Calculated properties

Ag3In3Bi2 (Pm, no. 6), pressurized to 1.5 GPa by DFT-r2SCAN -> volume per atom 24.0 A^3/atom
TiN by GFN1-xTB (tight binding) -> bulk modulus K 235 GPa [expt.: bulk modulus 318 GPa (rock-salt)]